formula; system; method; remark; potential energy (relative to the slab at rest and the projectile far away) [eV]
bare W(100); one impact of a neutral 25 eV He atom, incident along the normal, on a line that passes 1.65 Å from W at the top and 1.80 Å from W at the top, slab at 0 K, at the moment of the greatest force on the projectile; DFT (r2SCAN); "not checked against measurements; one trajectory, not a mean"; 21.67